Relaxed structures from a DFT study of gaseous SePhCl; name: chloro(phenyl)selenium

They can include metastable forms and fragments. An ion may have rearranged or come apart. Learned potentials proposed many of the starting structures.

The neutral form of SePhCl (6 C, 1 Cl, 5 H and 1 Se atoms, singlet), relaxed in ωB97X-D3(BJ):
13
pbc="F F F"
Se -0.056 0.111 -2.953
C 0.43 1.154 -0.328
C 0.541 1.076 1.06
C 0.296 -0.135 1.713
C -0.062 -1.27 0.982
C -0.177 -1.197 -0.406
C 0.07 0.016 -1.06
H 0.617 2.095 -0.851
H 0.82 1.963 1.635
H 0.383 -0.193 2.802
H -0.256 -2.215 1.496
H -0.461 -2.076 -0.99
Cl -2.146 0.672 -3.101

The cation of SePhCl (6 C, 1 Cl, 5 H and 1 Se atoms, charge +1, doublet), relaxed in ωB97X-D3(BJ):
13
pbc="F F F"
Se -0.719 -0.275 -2.765
C -0.013 1.117 -0.336
C 0.325 1.087 1.005
C 0.42 -0.142 1.686
C 0.174 -1.358 1.027
C -0.166 -1.355 -0.314
C -0.259 -0.109 -0.997
H -0.089 2.064 -0.872
H 0.519 2.021 1.538
H 0.69 -0.149 2.746
H 0.25 -2.304 1.57
H -0.359 -2.297 -0.838
Cl -0.773 1.699 -3.449

The anion of SePhCl (6 C, 1 Cl, 5 H and 1 Se atoms, charge -1, doublet), relaxed in ωB97X-D3(BJ):
13
pbc="F F F"
Se -0.371 -0.235 -2.939
C -0.245 0.989 -0.31
C -0.048 0.974 1.072
C 0.281 -0.21 1.742
C 0.414 -1.388 1.001
C 0.221 -1.38 -0.382
C -0.113 -0.193 -1.061
H -0.502 1.912 -0.836
H -0.154 1.908 1.635
H 0.433 -0.214 2.826
H 0.672 -2.327 1.503
H 0.329 -2.308 -0.952
Cl -0.919 2.473 -3.3
